When Ir2AgY3 (P-3m1) is calculated with LDA (VWN) (remark: doubtful: it includes the strain energy of another functional's geometry), the ΔE_mix vs. Pm-3m YIr and Pm-3m YAg is -48.32 meV/atom.